The etch step SF6(g) → 2 F (each on 1 Ti) + SF4 (on 1 Ti), where the SF4 is held only through its F, with no bond from its S to the surface (SF6 breaking its S-F bond) on (100)-oriented TiN with a clean surface (simulation cell with a 1.16 nm² cross-section parallel to the surface) was studied in r2SCAN+rVV10 (remark: not checked against measurements; no saddle was found), where its activation barrier from the start of the path equals 0.00 eV.
Within PBE0-D3(BJ) on r2SCAN+rVV10 geometries, the reaction Si-Si + H2O → Si-OH + H-Si of one molecule with one Si-Si bond in hydrogenated amorphous silicon (a-Si:H) containing 10% hydrogen (H12Si108 supercell) (for one 2.37 Å bond taken as typical, between an attacked Si with 4 Si nearest neighbours and a leaving Si with 4, at 90°, 96° and 116° to the bond) (remark: barely checked against measurements; a learned potential made the glass; probably about 0.2 eV too low, to judge by coupled cluster on molecules; the highest of 2 saddles; a higher saddle may lie on the way) is found to have an activation energy relative to the molecule's lowest-energy state next to the bond of 1.25 eV.
The reaction O-H* + Ru(C6H6)(chd) → O-Ru(C6H6)(chd·H)* (Ru(C6H6)(chd) = (benzene)(1,3-cyclohexadiene)ruthenium) on amorphous SiO2 surface with an OH density of 4.1 nm⁻² (cell footprint 1.45 nm²) was studied in ωB97M-V//r2SCAN+rVV10 (remark: r2SCAN+rVV10 missed its lab check on barriers; a lower path may exist; one patch of a glass that a learned potential made; the slab has a lower form), where its activation energy Ea referenced to the adsorbed state equals 0.84 eV and its transition-state energy relative to the separated reactants equals -0.32 eV.
Within RPBE//r2SCAN+rVV10, the etch step (*Ge)(*GeH)2GeH + H2O(g) + H2O(g) → (*GeH)2GeH(OH) + *GeH + H2O(g) (H2O breaking the Ge-Ge back bond, with a second H2O as the proton's relay) on hydrogen-terminated germanium (110) with one Ge-H bond per top-layer atom (computational cell spanning 1.36 nm² in the surface plane) (remark: r2SCAN+rVV10 missed its lab check on barriers) is found to have a forward barrier from the adsorbed state of 1.99 eV, a transition-state energy relative to the separated reactants of 1.90 eV and an Ea,rev (from adsorbed products) of 0.74 eV.
Within rev-vdW-DF2//r2SCAN+rVV10, the reaction SiHCl3(g) → SiHCl2* + Cl* (dissociative adsorption) at the two atoms of one dimer (bare Si and bare Si) on Si(001)-(2×1) with spectator H adatoms and a single Sn atom in the closest equivalent top-layer site without a direct bond to the reaction site (cell cross-section 2.36 nm² parallel to the surface) (remark: r2SCAN+rVV10 missed its lab check on barriers) is found to have an Ea (relative to the adsorbed state) of 0.18 eV, a transition-state energy relative to the separated reactants of -0.20 eV, a reverse activation barrier Ea(rev) of 2.09 eV and an overall kinetic barrier (largest cumulative energy climb between any state and a later one) of 0.18 eV.
Within r2SCAN+rVV10, the reaction (O)2AlCl* + H2O → (O)2Al(OH)* + HCl (co-reactant's ligand exchange; following O-H* + AlCl3 → O-AlCl2* + HCl and then O-H* + O-AlCl2* → (O)2AlCl* + HCl; the grafted Al is bonded to two O and one OH of the surface) on hydroxylated α-Al2O3(0001) with 15.3 bridging OH/nm² (cell cross-section 1.37 nm² parallel to the surface) (remark: this method missed its lab check on barriers; the saddle may be that of another motion) is found to have an Ea (relative to the adsorbed state) of 0.58 eV, a transition-state energy relative to the separated reactants of -0.11 eV, a reverse barrier relative to an intermediate state of 0.27 eV and an energetic span of the reaction path, desorption included (largest rise from any state to a later one) of 1.24 eV.
Within r2SCAN+rVV10, the etch step F2(g) → F (on a further Si) + F (on its neighbour Ge and a further Si), with the surface's Ge-Si parted (the first reaction of F2 near the Si-Ge dimer bond of (*Ge)2(*GeF)SiF; Ge in place of three of the site's Si neighbours) on dimer-reconstructed Si(100)-(2×1) surface with each dimer atom capped by one F (simulation cell with a 1.18 nm² cross-section parallel to the surface) (remark: this method missed its lab check on barriers; another bond may react more easily) is found to have an activation energy Ea, referenced to the adsorbed state of 0.06 eV, a transition-state energy relative to the separated reactants of -0.14 eV, a barrier height for the reverse reaction of 5.72 eV and an overall barrier height, max(Ej − Ei) for state j after state i of 0.06 eV.
Within ωB97M-V//r2SCAN+rVV10, the reaction Si-H* + RuCp2 → Si-Ru(C5H5)* + CpH (RuCp2 = bis(cyclopentadienyl)ruthenium) on 4H-SiC(0001), with one H on each top Si atom (0.98 nm² cell) (remark: r2SCAN+rVV10 missed its lab check on barriers; a higher saddle may lie on the way; on the hexagonally stacked one of this polytype's two terraces) is found to have an activation energy Ea referenced to the adsorbed state of 3.48 eV and a transition-state energy relative to the separated reactants of 2.98 eV.
Within RPBE//r2SCAN+rVV10, the reaction CH3* + H* → CH4(g) (recombinative desorption) at two top atoms that surface each other across a trough (Ga-CH3 and As-H) on otherwise clean GaAs(110) surface (cell cross-section 1.35 nm² parallel to the surface) (remark: r2SCAN+rVV10 missed its lab check on barriers) is found to have a reaction barrier of 1.17 eV and an Ea,rev (from adsorbed products) of 2.11 eV.
Within HSE06-D3(BJ)//r2SCAN+rVV10, the reaction O-InMe2* + H2O → O-InMe(OH)* + CH4 (co-reactant's ligand exchange; following O-H* + InMe3 → O-InMe2* + CH4; the grafted In is bonded to one O and one OH of the surface) on hydroxylated In2O3 (bixbyite) (111), 3.4 bridging OH/nm^2 (cell cross-section 1.78 nm² parallel to the surface) (remark: r2SCAN+rVV10 missed its lab check on barriers; a higher saddle may lie on the way; the barrier may be largely the molecule's release from another site) is found to have an Ea (relative to the adsorbed state) of 1.61 eV, a transition-state energy relative to the separated reactants of 0.56 eV and an Ea,rev (from adsorbed products) of 1.63 eV.
Within rev-vdW-DF2//r2SCAN+rVV10, the etch step *CuCl + *Cl → CuCl2(g) (the Cu is an adatom, and takes Cl from the terrace) on Cu(100) + 1.0 Cl nm⁻² (terrace) (simulation cell with a 1.01 nm² cross-section parallel to the surface) (remark: not checked against measurements; a higher saddle may lie on the way) is found to have an activation energy Ea of 0.16 eV and a reverse activation barrier relative to the adsorbed products of 0.18 eV.
The reaction SiMe2(tBu)(NMe2) → SiMe2(tBu)* + NMe2* (with further changes of bonds; SiMe2(tBu)(NMe2) = (tert-butyl)(dimethylamino)dimethylsilane) on amorphous HfO2 with 6.7 OH per nm² (1.19 nm² cell) was studied in r2SCAN+rVV10 (remark: this method missed its lab check on barriers; a lower path may exist; one patch of a glass that a learned potential made), where its activation energy Ea referenced to the adsorbed state equals 2.02 eV and its transition-state energy relative to the separated reactants equals 0.83 eV.
The reaction O-H* + HfCl4 → O-HfCl3* + HCl (first ligand exchange) on hydroxylated monoclinic-phase ZrO2 (001), bridging OH site density 7.5 per nm² (cell cross-section 1.07 nm² parallel to the surface) was studied in RPBE//r2SCAN+rVV10 (remark: r2SCAN+rVV10 missed its lab check on barriers; a higher saddle may lie on the way; a lower path may exist; the saddle covers only a later part of the step), where its Ea (relative to the adsorbed state) equals 1.56 eV, its transition-state energy relative to the separated reactants equals 0.97 eV and its Ea,rev (from adsorbed products) equals 0.70 eV.
Within rev-vdW-DF2//r2SCAN+rVV10, the reaction H2O(g) → OH* + H* (dissociative adsorption; OH goes to the Ga rest atom and H to the Ga adatom) at an adatom and the nearest rest atom (bare Ga and bare Ga) on clean GaN(0001) with a 2×2 Ga-adatom reconstruction (cell cross-section 1.05 nm² parallel to the surface) (remark: r2SCAN+rVV10 missed its lab check on barriers) is found to have an Ea (relative to the adsorbed state) of 0.59 eV, a transition-state energy relative to the separated reactants of -0.55 eV and a reverse activation barrier Ea(rev) of 0.94 eV.
The etch step *RuCl2 + *Cl → RuCl3(g) (the Ru is an adatom, and takes Cl from the terrace) on Ru(0001) + 4.0 Cl nm⁻² (terrace) (simulation cell with a 1.01 nm² cross-section parallel to the surface) was studied in rev-vdW-DF2//r2SCAN+rVV10 (remark: not checked against measurements; a structure isn't fully relaxed; its electronic state is in doubt; other bonds change too), where its activation energy Ea equals 0.82 eV and its reverse activation barrier relative to the adsorbed products equals 0.42 eV.
The reaction N-H* + CoCp2 → N-Co(C5H5)* + CpH (CoCp2 = bis(cyclopentadienyl)cobalt) on a-Si3N4 surface bearing 4.3 NH2 groups and 4.3 NH groups per nm² (cell footprint 1.16 nm²) was studied in optB88-vdW//r2SCAN+rVV10 (remark: r2SCAN+rVV10 missed its lab check on barriers; a lower path may exist; a spin crossing wasn't calculated; its edge-sharing tetrahedra may be unusually reactive; one patch of a glass that a learned potential made; the slab has a lower form), where its activation energy Ea referenced to the adsorbed state equals 1.35 eV and its transition-state energy relative to the separated reactants equals 0.52 eV.
The reaction OH* + EtOH → OEt* + H2O (EtOH = ethanol) on amorphous Ta2O5 with 4.7 OH per nm² (1.27 nm² cell) was studied in optB88-vdW//r2SCAN+rVV10 (remark: r2SCAN+rVV10 missed its lab check on barriers; one patch of a glass that a learned potential made; the slab has a lower form), where its activation energy Ea referenced to the adsorbed state equals 0.72 eV and its transition-state energy relative to the separated reactants equals -0.51 eV.
Within HSE06-D3(BJ)//r2SCAN+rVV10, the reaction O-H* + MoOF4 → O-MoF4(OH)* on native oxide of Co metal (wurtzite CoO(0001) model, 5.7 bridging OH groups per nm²) (cell footprint 1.40 nm²) (remark: r2SCAN+rVV10 missed its lab check on barriers; a higher saddle may lie on the way; includes a rearrangement of the surface; other bonds change too) is found to have an activation energy Ea referenced to the adsorbed state of 1.68 eV.
The reaction 2 Sb (top layer) → Sb2(g) + a dimer vacancy (desorption of a group V dimer) at the two atoms of one dimer (bare Sb and bare Sb) on clean Si(001)-2×1 at an in-plane strain of +3.0% (cell cross-section 2.51 nm² parallel to the surface) was studied in r2SCAN+rVV10 (remark: not checked against measurements; no saddle was found), where its reaction barrier equals 5.93 eV.
The reaction WCl5 → WCl4* + Cl* at a full inhibitor layer of acetic acid (bound by AcOH → C2H3O2* + ½ H2; 7.4 per nm²), less one molecule per cell, on bare W(110) (1.48 nm² cell) was studied in rev-vdW-DF2//r2SCAN+rVV10 (remark: not checked against measurements; the adsorbed precursor is ionized, so this holds only at about one per cell; the inhibitors move aside, over an unknown barrier), where its activation energy Ea referenced to the adsorbed state equals 2.06 eV.
Within rev-vdW-DF2//r2SCAN+rVV10, the reaction N-H* + hexyne → N-(hexyne·H)* (hexyne = 3-hexyne) on AlN(0001) with 0.75 ML NH2 + 0.25 ML NH3 on the surface Al atoms (cell footprint 1.00 nm²) (remark: r2SCAN+rVV10 missed its lab check on barriers; a higher saddle may lie on the way; a lower path may exist; the polar slab has an unscreened field) is found to have an activation energy Ea referenced to the adsorbed state of 1.83 eV and a transition-state energy relative to the separated reactants of 1.36 eV.
The reaction H* + H* → H2(g) (recombinative desorption) at neighbouring atoms of two dimers in one row (Si-H and Ge-H) on H-covered Si(001)-2×1 (2.36 nm² cell) was studied in RPBE//r2SCAN+rVV10 (remark: r2SCAN+rVV10 missed its lab check on barriers), where its reaction barrier equals 1.76 eV, its Ea,rev (from adsorbed products) equals 0.00 eV and its energetic span of the reaction path, desorption included (largest rise from any state to a later one) equals 1.76 eV.
Within HSE06-D3(BJ)//r2SCAN+rVV10, the reaction aniline → NHPh* + H* (by N-H scission) on hydroxylated wurtzite ZnO(0001) (5.6 bridging OH/nm²) (cell footprint 1.08 nm²) (remark: r2SCAN+rVV10 missed its lab check on barriers; includes a rearrangement of the surface; the polar slab has an unscreened field) is found to have an activation energy Ea referenced to the adsorbed state of 0.37 eV.
The reaction AlEt3 → C6H14Al* + H* (by C-H scission; AlEt3 = triethylaluminium) on bare molybdenum(110) (cell footprint 1.12 nm²) was studied in r2SCAN+rVV10 (remark: this method missed its lab check on barriers; a lower path may exist), where its activation energy Ea referenced to the adsorbed state equals 0.43 eV and its transition-state energy relative to the separated reactants equals -2.17 eV.
Within r2SCAN+rVV10, the etch step *Ti + *OH + HF(g) + NH3(g) → *Ti-F + H2O(g) + NH3(g) (HF turning OH into H2O, with NH3 as the proton's relay) on hydroxylated anatase TiO2(001), with 4.7 terminal OH per nm² (1.28 nm² cell) (remark: not checked against measurements; a barrierless path may exist; a higher saddle may lie on the way; the saddle covers only a later part of the step) is found to have an activation barrier from the start of the path of 0.14 eV, a transition-state energy relative to the separated reactants of -1.70 eV and an effective barrier including desorption, defined as the largest rise from any state to a later state of 1.45 eV.
Within r2SCAN+rVV10, the reaction F* + H* → HF (ligand's removal by adsorbed hydrogen; following HF → F* + H*) on clean (111) surface of Ir (cell cross-section 1.02 nm² parallel to the surface) (remark: not checked against measurements) is found to have an Ea (relative to the path's starting point) of 0.61 eV and an Ea,rev (from adsorbed products) of 0.53 eV.
The etch step HF(g) → F (on 3 Ti) + H (on 3 Ti) (HF breaking its H-F bond) on adsorbate-free Ti(0001) (simulation cell with a 1.19 nm² cross-section parallel to the surface) was studied in r2SCAN+rVV10 (remark: not checked against measurements; no saddle was found; r2SCAN+rVV10's magnetism here may be an artefact), where its activation barrier from the start of the path equals 0.00 eV.
The reaction O-H* + MoOF4 → O-MoF4(OH)* on Cu2O(100) with a bridging OH density of 5.6 nm⁻², as a model of the native oxide on Cu (cell footprint 1.43 nm²) was studied in optB88-vdW//r2SCAN+rVV10 (remark: r2SCAN+rVV10 missed its lab check on barriers; an electron probably moves on adsorption), where its activation energy Ea referenced to the adsorbed state equals 1.19 eV.
Within optB88-vdW//r2SCAN+rVV10, the reaction MoO2Cl* + H2 → (MoO2Cl·H2)* (with its H-H bond parted) on amorphous MoO3 with 4.1 OH per nm² (a model of molybdenum's native oxide), carrying the product of O-H* + MoO2Cl2 → O-MoO2Cl* + HCl (1.46 nm² cell) (remark: not checked against measurements; a structure isn't fully relaxed; one patch of a glass that a learned potential made; the path was followed in a higher electronic state; the precursor's own reaction is doubtful) is found to have an activation energy Ea referenced to the adsorbed state of 1.72 eV and a transition-state energy relative to the separated reactants of 1.65 eV.
The reaction O-H* + Sn(tBu)(NMe2)3 → O-Sn(tBu)(NMe2)2* + HNMe2 (first ligand exchange) on OH-terminated β-Ga2O3(010) with 5.8 terminal OH/nm² plus 5.8 bridging OH/nm² (cell cross-section 1.37 nm² parallel to the surface) was studied in rev-vdW-DF2//r2SCAN+rVV10 (remark: r2SCAN+rVV10 missed its lab check on barriers; other bonds change too), where its Ea (relative to the adsorbed state) equals 0.06 eV, its transition-state energy relative to the separated reactants equals -1.19 eV and its Ea,rev (from adsorbed products) equals 0.07 eV.